{"formula": "RuWO6", "sg": "P4/m", "xc": "r2SCAN+rVV10", "mass density [g/cm3]": 6.28, "energy relative to competing phases [meV/atom]": 129, "atomization energy per atom [eV/atom]": 5.53, "Fermi-level density of states [per eV per atom]": 0.39}
{"formula": "AlB3C3", "sg": "C2/m", "xc": "r2SCAN", "mass density [g/cm3]": 2.55, "energy relative to competing phases [meV/atom]": 63, "atomization energy per atom [eV/atom]": 6.50}
{"formula": "TbInSiO5", "sg": "C2/c", "xc": "r2SCAN", "mass density [g/cm3]": 6.15, "energy relative to competing phases [meV/atom]": 6}
{"formula": "Ir2Sc", "sg": "R32", "case": "treated as non-magnetic", "xc": "r2SCAN", "mass density [g/cm3]": 14.36, "atomization energy per atom [eV/atom]": 6.91, "Fermi-level density of states [per eV per atom]": 0.54}
{"formula": "N4Ti3V", "sg": "R-3m", "xc": "r2SCAN", "mass density [g/cm3]": 5.55, "energy relative to competing phases [meV/atom]": 20, "atomization energy per atom [eV/atom]": 6.51, "Fermi-level density of states [per eV per atom]": 0.38}
{"formula": "Be2Ca2LuSi3", "sg": "Cmcm", "xc": "PBEsol", "mass density [g/cm3]": 3.95, "Fermi-level density of states [per eV per atom]": 0.55}
{"formula": "BIr4", "sg": "Pmmn", "xc": "r2SCAN", "mass density [g/cm3]": 19.69, "energy relative to competing phases [meV/atom]": 69, "atomization energy per atom [eV/atom]": 6.99, "Fermi-level density of states [per eV per atom]": 0.70}
{"formula": "Ag3NbNiO5", "sg": "P-1", "xc": "r2SCAN+U", "mass density [g/cm3]": 6.82, "energy relative to competing phases [meV/atom]": 11}
{"formula": "MoO5Zn2", "sg": "Pnma", "xc": "r2SCAN", "mass density [g/cm3]": 4.43, "energy relative to competing phases [meV/atom]": 82, "atomization energy per atom [eV/atom]": 4.66}
{"formula": "Al2MgSe3Te", "sg": "Pnma", "xc": "r2SCAN+rVV10", "mass density [g/cm3]": 4.40, "energy relative to competing phases [meV/atom]": 40, "atomization energy per atom [eV/atom]": 3.84}
{"formula": "GaCrGeS5", "sg": "P1", "xc": "r2SCAN+rVV10", "mass density [g/cm3]": 3.56, "energy relative to competing phases [meV/atom]": 29, "atomization energy per atom [eV/atom]": 3.99}
{"formula": "B4CoTa3", "sg": "Pmmm", "xc": "r2SCAN", "mass density [g/cm3]": 13.00, "energy relative to competing phases [meV/atom]": 27, "atomization energy per atom [eV/atom]": 7.40, "Fermi-level density of states [per eV per atom]": 0.34}
{"formula": "V2W2O9", "sg": "R-3c", "xc": "r2SCAN", "mass density [g/cm3]": 7.36, "energy relative to competing phases [meV/atom]": 36, "atomization energy per atom [eV/atom]": 6.35}
{"formula": "Ge3Zr2", "sg": "I-4m2", "xc": "r2SCAN", "mass density [g/cm3]": 7.19, "energy relative to competing phases [meV/atom]": 10, "atomization energy per atom [eV/atom]": 5.32, "Fermi-level density of states [per eV per atom]": 0.25}
{"formula": "GaMnN2", "sg": "I-42d", "xc": "r2SCAN", "mass density [g/cm3]": 5.52, "energy relative to competing phases [meV/atom]": 193, "atomization energy per atom [eV/atom]": 4.32, "Fermi-level density of states [per eV per atom]": 0.15}
{"formula": "As3Au5Ge2", "sg": "P1", "xc": "r2SCAN+rVV10", "mass density [g/cm3]": 11.06, "energy relative to competing phases [meV/atom]": 130, "atomization energy per atom [eV/atom]": 3.58, "Fermi-level density of states [per eV per atom]": 0.22}